Relaxed structures from a DFT study of the reaction SiH3Cl* → SiH3* + Cl* on Si-terminated CoSi2(111) precovered with 3.4 acac per nm²

They can include metastable forms and reference structures, such as a clean host or a free molecule. Learned potentials proposed many of the starting structures, and made any amorphous part.

A slab (C25Co48H35O10Si96), relaxed in rev-vdW-DF2 with the first 72 atoms held:
214
Lattice="13.1029 0 0 -6.5515 11.3475 0 0 0 32.5" pbc="T T F"
Si 4.368 0 6
Si 10.919 0 6
Si 1.092 1.891 6
Si 7.643 1.891 6
Si -2.184 3.783 6
Si 4.368 3.783 6
Si 1.092 5.674 6
Si 7.643 5.674 6
Si -2.184 7.565 6
Si 4.368 7.565 6
Si -5.46 9.456 6
Si 1.092 9.456 6
Co 2.184 0 6.772
Co 8.735 0 6.772
Co -1.092 1.891 6.772
Co 5.46 1.891 6.772
Co 2.184 3.783 6.772
Co 8.735 3.783 6.772
Co -1.092 5.674 6.772
Co 5.459 5.674 6.772
Co -4.368 7.565 6.772
Co 2.184 7.565 6.772
Co -1.092 9.456 6.772
Co 5.459 9.456 6.772
Si 0 0 7.544
Si 6.551 0 7.544
Si 3.276 1.891 7.544
Si 9.827 1.891 7.544
Si 0 3.783 7.544
Si 6.551 3.783 7.544
Si -3.276 5.674 7.544
Si 3.276 5.674 7.544
Si 0 7.565 7.544
Si 6.551 7.565 7.544
Si -3.276 9.456 7.544
Si 3.276 9.456 7.544
Si 2.184 0 9.088
Si 8.735 0 9.088
Si -1.092 1.891 9.088
Si 5.46 1.891 9.088
Si 2.184 3.783 9.088
Si 8.735 3.783 9.088
Si -1.092 5.674 9.088
Si 5.459 5.674 9.088
Si -4.368 7.565 9.088
Si 2.184 7.565 9.088
Si -1.092 9.456 9.088
Si 5.459 9.456 9.088
Co 0 0 9.861
Co 6.551 0 9.861
Co 3.276 1.891 9.861
Co 9.827 1.891 9.861
Co 0 3.783 9.861
Co 6.551 3.783 9.861
Co -3.276 5.674 9.861
Co 3.276 5.674 9.861
Co 0 7.565 9.861
Co 6.551 7.565 9.861
Co -3.276 9.456 9.861
Co 3.276 9.456 9.861
Si 4.368 0 10.633
Si 10.919 0 10.633
Si 1.092 1.891 10.633
Si 7.643 1.891 10.633
Si -2.184 3.783 10.633
Si 4.368 3.783 10.633
Si 1.092 5.674 10.633
Si 7.643 5.674 10.633
Si -2.184 7.565 10.633
Si 4.368 7.565 10.633
Si -5.46 9.456 10.633
Si 1.092 9.456 10.633
Si 13.076 0 12.185
Si 3.261 1.902 12.17
Si 9.846 1.863 12.181
Si 0.012 3.778 12.182
Si 6.557 3.755 12.18
Si -3.262 5.667 12.173
Si 3.282 5.675 12.182
Si 6.548 7.549 12.176
Si -0.005 7.569 12.178
Si -3.309 9.458 12.174
Si 3.27 9.451 12.199
Si -0.008 11.331 12.187
Co 4.347 0.004 12.934
Co 7.667 1.854 12.931
Co -2.17 3.774 12.906
Co 4.371 3.777 12.947
Co 7.662 5.644 12.907
Co 1.098 5.679 12.945
Co -2.2 7.575 12.924
Co 1.082 1.891 12.974
Co 4.379 7.57 12.957
Co 7.597 9.445 12.968
Co 1.084 9.457 12.97
Co 4.354 11.329 12.993
Si -4.395 11.335 13.626
Si 5.474 1.883 13.659
Si 12.005 1.886 13.74
Si 8.766 3.741 13.688
Si 2.193 3.789 13.693
Si -1.084 5.687 13.67
Si 5.481 5.673 13.682
Si 2.191 7.56 13.695
Si 8.714 7.564 13.678
Si -1.119 9.454 13.679
Si 5.436 9.467 13.799
Si 2.181 11.324 13.781
Si 4.333 0.036 15.239
Si 7.698 1.884 15.232
Si -2.138 3.831 15.185
Si 7.746 5.549 15.176
Si -2.249 7.548 15.239
Si 10.919 0.02 15.332
Si 1.026 1.989 15.329
Si 4.431 3.845 15.283
Si 1.07 5.633 15.293
Si 4.378 7.528 15.272
Si 1.02 9.448 15.285
Si 7.599 9.45 15.304
Co 2.138 0.065 15.855
Co 5.509 1.936 15.923
Co 8.833 3.687 16.028
Co 2.245 3.803 15.971
Co -1.106 5.711 15.952
Co 5.61 5.737 15.988
Co 2.138 7.514 15.973
Co 8.629 7.512 15.977
Co -1.198 9.455 15.973
Co 11.939 1.936 16.061
Co 5.416 9.467 16.128
Co 2.139 11.318 16.115
Si 3.19 9.374 16.532
Si 6.633 3.787 16.646
Si -3.376 9.417 16.642
Si -0.121 11.335 16.562
Si 3.361 1.864 16.665
Si -3.268 5.664 16.652
Si -0.009 0.071 16.761
Si -0.054 3.856 16.835
Si 3.443 5.644 16.766
Si -0.129 7.602 16.782
Si 10.112 2.347 17.307
Si 6.858 7.079 17.302
O 9.229 0.897 18.029
H 1.426 2.289 18.032
H 1.592 6.482 17.952
O 5.888 8.438 18.017
O -4.147 9.82 18.167
O 3.664 1.536 18.439
O 6.542 11.327 18.502
O 3.687 5.588 18.569
O -0.292 7.741 18.587
O -0.052 4.065 18.682
O 10.427 3.072 18.909
O 7.475 6.512 18.862
C 1.73 2.641 19.018
C 1.69 6.65 19.033
H 1.652 10.083 19.032
H 4.32 10.329 19.068
H 0.277 11.178 19.052
C 8.711 0.807 19.248
H 3.468 8.784 19.234
C 5.577 8.605 19.303
C 2.981 2.158 19.374
C -3.917 10.072 19.428
H -1.791 10.079 19.425
C 0.838 3.589 19.514
C 2.891 6.123 19.482
C 0.598 7.371 19.489
C 1.272 10.999 19.514
C 4.338 9.363 19.598
C -6.1 11.292 19.732
H -2.499 8.53 19.844
C -2.619 9.617 19.994
C 9.874 2.809 20.059
C 7.295 7.033 20.055
C 8.993 1.743 20.24
C -4.885 10.752 20.169
H -0.77 1.595 20.282
C 6.338 8.01 20.306
H 4.543 2.994 20.549
H 1.144 10.849 20.595
C 12.655 0.637 20.717
C 3.709 2.28 20.671
H 4.22 9.518 20.681
H -2.504 4.666 20.827
H 11.738 0.059 20.907
H 4.16 1.305 20.914
C 0.746 4.07 20.928
C 3.45 6.109 20.867
H 9.214 6.61 20.881
H 4.285 6.826 20.937
C 0.266 7.773 20.892
H 0.03 8.846 20.936
H 0.157 4.993 20.973
H 3.88 5.12 21.085
C 8.149 6.443 21.122
H -2.525 9.86 21.062
H 8.554 1.589 21.226
C 10.305 3.676 21.199
H 7.999 5.352 21.158
H -0.639 7.238 21.229
H -4.675 10.878 21.233
H 6.152 8.307 21.338
H 1.734 4.245 21.368
H 3.065 2.597 21.499
H 0.248 3.307 21.549
H 2.702 6.356 21.629
H 1.082 7.557 21.59
H 0.059 0.811 21.677
H 11.183 3.231 21.697
H 9.513 3.771 21.954
H 7.932 6.878 22.107
